Computed values

carbon-doped oxide (SiCOH) with one CH3 per Si (amorphous Si₂₂C₂₂O₃₃H₆₆ model), reaction Si-O + H2S → Si-SH + H-O of one molecule with one Si-O bond, at one 1.65 Å bond picked for a low product, with the attacked Si bonded to 3 O and 1 C, and the leaving O to 2 Si at an angle of 128° to the bond, at the transition state
functional: r2SCAN+rVV10
remark: the glass is a bond-switching model
internuclear distance r between the attacked silicon and the leaving oxygen: 2.12 Å
Si···S separation of the attacked centre and the guest molecule's S: 2.40 Å
distance between the S of the molecule and the transferred H: 1.95 Å
distance between the leaving O and the transferred H: 1.01 Å

a-Al₂SiO₅, reaction Si-O + H2 → Si-H + H-O of one molecule with one Si-O bond, single bond site chosen for a low-lying transition state (Si–O, 1.57 Å), Si attacked with 4 O bonded, O leaving with 1 Si and 1 Al bonded at 147° to the bond, at the transition state
functional: r2SCAN+rVV10
remark: a learned potential made the glass; other bonds change too; the highest of 2 saddles; the attacked bond doesn't fully break
internuclear distance r between the attacked silicon and the leaving oxygen: 1.68 Å
Si–H distance (attacked atom to the molecule's attacking atom): 1.96 Å
d(H_attacking–H_transferred): 2.61 Å
distance between the leaving O and the transferred H: 1.02 Å

a-Si₄O₅N₂, reaction Si-O + HBr → Si-Br + H-O of one molecule with one Si-O bond, product state for one representative 1.66 Å bond, attacked Si coordinated to 3 O and 1 N, leaving O coordinated to 2 Si at 93° to that bond
functional: r2SCAN+rVV10
remark: a learned potential made the glass; the attacked bond doesn't fully break
internuclear distance r between the attacked silicon and the leaving oxygen: 1.83 Å
Si···Br separation of the attacked centre and the guest molecule's Br: 2.31 Å
distance between the Br of the molecule and the transferred H: 3.53 Å
distance between the leaving O and the transferred H: 0.97 Å

a-HfSiO₄, reaction Si-O + NH3 → Si-NH2 + H-O of one molecule with one Si-O bond, after reaction at a typical 1.62 Å bond between the Si under attack (4 O neighbors) and the leaving O (2 Si neighbors, bond angle 133°)
functional: r2SCAN+rVV10
remark: a learned potential made the glass; other bonds change too; the search may have missed a lower form
internuclear distance r between the attacked silicon and the leaving oxygen: 3.32 Å
Si···N separation of the attacked centre and the guest molecule's N: 1.81 Å
distance between the N of the molecule and the transferred H: 2.53 Å
distance between the leaving O and the transferred H: 0.98 Å